Simulation summary

[r2SCAN meta-GGA] NbVC2 (R-3m, No. 166), non-spin-polarized: calculated density = 6.89 g/cm3, atomization energy per atom = 7.12 eV/atom, DOS at the Fermi level = 0.404 per eV per atom
[r2SCAN meta-GGA] KBaFe2O6 (P4/mmm): calculated density = 5.51 g/cm3, atomization energy per atom = 4.67 eV/atom, DOS at the Fermi level = 0.306 per eV per atom
[r2SCAN meta-GGA] rhombohedral holmium oxyfluoride: calculated density = 8.62 g/cm3, E_compound − E_competing phases = -27 meV/atom [experiment: HoOF (phase not stated): density 8.4 g/cm³]
[r2SCAN meta-GGA] KBaZn2As2 (P63/mmc, No. 194): calculated density = 4.78 g/cm3, E_compound − E_competing phases = 84 meV/atom, atomization energy per atom = 2.64 eV/atom, DOS at the Fermi level = 0.35 per eV per atom
[r2SCAN+D3] RbOH (rubidium hydroxide) (Cmc21, No. 36): calculated density = 3.70 g/cm3, E_compound − E_competing phases = -196 meV/atom [experiment: RbOH (P21/m): density 3.2 g/cm³ (298 K)]
[r2SCAN meta-GGA] RePN3 (C2/c, No. 15): calculated density = 8.90 g/cm3, E_compound − E_competing phases = -62 meV/atom, atomization energy per atom = 5.38 eV/atom
[r2SCAN+rVV10] KCrVO6 (P-1, No. 2): calculated density = 2.80 g/cm3, atomization energy per atom = 5.14 eV/atom
[r2SCAN+rVV10] Ba2OSe (R-3m, No. 166): calculated density = 5.57 g/cm3, E_compound − E_competing phases = 127 meV/atom, atomization energy per atom = 4.99 eV/atom
[r2SCAN meta-GGA] Cu5Au2O8 (Immm, No. 71): calculated density = 6.99 g/cm3, E_compound − E_competing phases = 58 meV/atom, atomization energy per atom = 3.78 eV/atom, DOS at the Fermi level = 0.10 per eV per atom
[r2SCAN meta-GGA] Fe4Mo7N12 (P1, No. 1): calculated density = 7.62 g/cm3, atomization energy per atom = 5.48 eV/atom, DOS at the Fermi level = 0.075 per eV per atom
[r2SCAN+rVV10] Ca3CrSbO3 (P63/m, No. 176): calculated density = 3.94 g/cm3, E_compound − E_competing phases = 152 meV/atom, atomization energy per atom = 5.06 eV/atom
[DFT (PBE)] ErMg2 Laves phase: calculated density = 4.68 g/cm3, E_compound − E_competing phases = -2 meV/atom, DOS at the Fermi level = 1.04 per eV per atom